{"compound": "amorphous Ga-Zn oxide (Ga:Zn = 2:1)", "system": "O atom (bonded to 2 Ga and 1 Zn; 3.11 Å from the defect) at an O vacancy (charge 0; the missing O was bonded to 3 Ga; nearest metals Ga at 1.4 Å, Ga at 2.2 Å, Ga at 2.8 Å, Zn at 3.3 Å and Ga at 3.3 Å)", "method": "DFT-r2SCAN", "remark": "not checked against measurements; a learned potential made the glass; with the core hole its sign may differ", "initial-state ΔBE(O 1s) vs. the O mean in the defect-free film [eV]": -0.31, "initial-state contribution to the O 1s binding energy shift, referenced to the same atom with no defect present [eV]": -0.02}
{"compound": "amorphous In-Zn mixed oxide with a molar In-to-Zn ratio of 1:3", "system": "O atom (bonded to 1 In and 3 Zn; 3.84 Å from the defect) at an O vacancy with one H 3.4 Å away (charge -1; as H on metal; the missing O was bonded to 4 Zn; the metals nearest to the vacant site are In at 1.8 Å, Zn at 1.9 Å, Zn at 1.9 Å, Zn at 2.7 Å and Zn at 3.1 Å)", "method": "DFT-r2SCAN", "remark": "not checked against measurements; a learned potential made the glass; it may ionize in a larger cell; metals trap two of the electrons, and in HSE06 such forms are almost never as stable as charge +1; without the cell's charged background, about 0.2 eV higher per unit of positive charge; with the core hole its sign may differ", "initial-state ΔBE(O 1s) vs. the O mean in the defect-free film [eV]": 0.18, "initial-state contribution to the O 1s binding energy shift, referenced to the same atom with no defect present [eV]": -0.37}
{"compound": "amorphous In-Zn oxide (In:Zn = 1:2)", "system": "O atom (bonded to 4 In; 3.65 Å from the defect) at interstitial H (charge -1; as H on metal; nearest metals Zn at 1.6 Å, In at 1.9 Å, Zn at 2.1 Å, Zn at 2.6 Å and Zn at 3.2 Å)", "method": "DFT-r2SCAN", "remark": "not checked against measurements; a learned potential made the glass; usually not the lowest form at this charge; without the cell's charged background, about 0.2 eV higher per unit of positive charge; with the core hole its sign may differ", "initial-state ΔBE(O 1s) vs. the O mean in the defect-free film [eV]": -0.19, "initial-state contribution to the O 1s binding energy shift, referenced to the same atom with no defect present [eV]": -0.10}
{"compound": "amorphous indium gallium zinc oxide with an atomic ratio of In:Ga:Zn = 5:1:3", "system": "O atom (bonded to 2 In and 1 Ga; 3.53 Å from the defect) at an O vacancy holding one H (charge -1; as H on metal; the missing O was bonded to 4 In; nearest metals In at 1.8 Å, In at 1.9 Å, In at 2.1 Å, In at 2.8 Å and Ga at 3.7 Å)", "method": "DFT-r2SCAN", "remark": "not checked against measurements; a learned potential made the glass; it may ionize in a larger cell; metals trap two of the electrons, and in HSE06 such forms are almost never as stable as charge +1; without the cell's charged background, about 0.2 eV higher per unit of positive charge; with the core hole its sign may differ", "initial-state ΔBE(O 1s) vs. the O mean in the defect-free film [eV]": -0.10, "initial-state contribution to the O 1s binding energy shift, referenced to the same atom with no defect present [eV]": -0.22}
{"compound": "InGaZnO4 in the amorphous phase", "system": "O atom (bonded to 1 In, 1 Ga and 2 Zn; 2.92 Å from the defect) at an O vacancy holding one H (charge -1; as H on metal; the missing O was bonded to 1 In, 2 Ga and 1 Zn; nearest metals Ga at 1.5 Å, Zn at 1.7 Å, In at 2.4 Å, Ga at 2.5 Å and Ga at 2.9 Å)", "method": "DFT-r2SCAN", "remark": "not checked against measurements; a learned potential made the glass; it may ionize in a larger cell; metals trap two of the electrons, and in HSE06 such forms are almost never as stable as charge +1; without the cell's charged background, about 0.2 eV higher per unit of positive charge; with the core hole its sign may differ", "initial-state ΔBE(O 1s) vs. the O mean in the defect-free film [eV]": 0.58, "initial-state contribution to the O 1s binding energy shift, referenced to the same atom with no defect present [eV]": -0.01}
{"compound": "amorphous In2O3", "system": "O atom (bonded to 4 In; 3.06 Å from the defect) at an O vacancy (charge +2; the missing O was bonded to 3 In; nearest metals In at 2.3 Å, In at 2.3 Å, In at 2.6 Å, In at 3.0 Å and In at 3.5 Å)", "method": "DFT-r2SCAN", "remark": "not checked against measurements; a learned potential made the glass; includes a lasting rearrangement of the glass; without the cell's charged background, about 0.2 eV higher per unit of positive charge; with the core hole its sign may differ", "initial-state ΔBE(O 1s) vs. the O mean in the defect-free film [eV]": 0.05, "initial-state contribution to the O 1s binding energy shift, referenced to the same atom with no defect present [eV]": 0.05}
{"compound": "amorphous indium gallium zinc oxide with an atomic ratio of In:Ga:Zn = 1:3:6", "system": "O atom (bonded to 2 In and 1 Zn; to 2 In and 2 Zn without the defect; 1.97 Å from the defect) at an O vacancy (charge +2; the missing O was bonded to 3 In and 1 Zn; nearest metals Zn at 2.4 Å, In at 2.4 Å, In at 2.5 Å, In at 2.7 Å and In at 2.9 Å)", "method": "DFT-r2SCAN", "remark": "not checked against measurements; a learned potential made the glass; includes a lasting rearrangement of the glass; without the cell's charged background, about 0.2 eV higher per unit of positive charge; with the core hole its sign may differ", "initial-state ΔBE(O 1s) vs. the O mean in the defect-free film [eV]": 0.16, "initial-state contribution to the O 1s binding energy shift, referenced to the same atom with no defect present [eV]": 0.43}
{"compound": "amorphous In-Zn mixed oxide with a molar In-to-Zn ratio of 1:5", "system": "O atom (bonded to 3 In and 1 Zn; to 2 In and 1 Zn without the defect; 2.93 Å from the defect) at interstitial H (charge -1; as a hydroxyl; nearest metals Zn at 2.4 Å, Zn at 2.4 Å, In at 2.6 Å, Zn at 2.7 Å and In at 2.9 Å)", "method": "DFT-r2SCAN", "remark": "not checked against measurements; a learned potential made the glass; it may ionize in a larger cell; metals trap two of the electrons, and in HSE06 such forms are almost never as stable as charge +1; without the cell's charged background, about 0.2 eV higher per unit of positive charge; with the core hole its sign may differ", "initial-state ΔBE(O 1s) vs. the O mean in the defect-free film [eV]": 0.01, "initial-state contribution to the O 1s binding energy shift, referenced to the same atom with no defect present [eV]": 0.40}